{"formula": "near-interfacial H_i defect in an a-Al2O3/a-In3GaZn2O8 stack", "case": "2.3 Å into the amorphous Al2O3 from interface 1, bonded to 1 O at charge +1, bonded to 1 Ga + 1 In at charge -1", "xc": "TASK", "remark": "one site in one model; shallow levels aren't counted", "stable charge across the gap of amorphous In3GaZn2O8 [e]": 1}
{"formula": "Al on In's site with added H near the interface of amorphous HfO2 on amorphous In3GaZn2O8", "case": "6.9 Å into the amorphous In3GaZn2O8 from interface 1", "xc": "HISS", "remark": "one site in one model; shallow levels aren't counted", "stable charge across the gap of amorphous In3GaZn2O8 [e]": 1}